According to mBEEF, tetragonal sodium hexafluorotantalate [P42/mcm] has a mean atomic volume of 13.6 Å³/atom.

According to PBEsol, tetragonal MgV2Rh3 [P4/mmm] (remark: without LO-TO splitting) has a highest optical phonon frequency at Γ of 291 cm⁻¹.

At the r2SCAN level, cubic ZrNbMoRu [F-43m] shows an electron-phonon coupling constant λ of 0.668 and a mean free path of electrons at 300 K of 5.833 nm.

According to OFR2, cubic Ti8CN [Fm-3m] has a mean atomic volume of 14.6 Å³/atom.

At the MS-PBEl level, tetragonal BaFe2PAs [I4mm] shows a density of states N(E) averaged over approximately EF ± 0.2 eV of 0.580 states/eV per atom.

At the r2SCAN level, cubic palladium monogermanide [P213] (P = 5 GPa) shows a density of states N(E) averaged over approximately EF ± 0.2 eV of 0.306 states/eV per atom.

At the HSE06 level, orthorhombic Y2ScNiCu2Al3 [Amm2] shows a calculated energy gap of 0.00 eV.

At the LDA level, tetragonal Zr2N [P42/mnm] shows a density of states N(E) averaged over approximately EF ± 0.2 eV of 0.542 states/eV per atom.

According to sX-LDA, double perovskite Ba2ErBiO6 (using the Ba2ErSbO6 cell parameters) (remark: doubtful: the run may have ended in a false, metastable or unconverged electronic or spin state) has a net magnetization of 0.30 μ_B/atom.

At the PBEsol level, rhombohedral CdGa4P4Se [R3m] shows a mh* (harmonic average over directions) of 0.220 mₑ, a G_Hill of 41.33 GPa, an aggregate Young's modulus Y (VRH) of 105.1 GPa, an elastic stiffness coefficient c11 of 138.3 GPa and an elastic stiffness coefficient c12 of 45.47 GPa.

According to GW (G0W0 from HSE06), hexagonal LaAlCO [P63mc] has a calculated Eg (direct) of 2.535 eV.

According to SG4, trigonal In2GaAsSb2 [P3m1] ((0001) plane strained biaxially by +0.75%) has an E_strain of 0.956 meV/atom and a direction-averaged in-plane stress σip (positive for tension) of 0.712 GPa.